Calculated properties

Compound & Space group & System & Theory & Remark & Ni defect site moment along the supercell's total magnetic moment [μB] \\
\hline
CoSi & P213 & Ni on Si's site & GGA-PBEsol & it's magnetic in only some functionals & 0.00 \\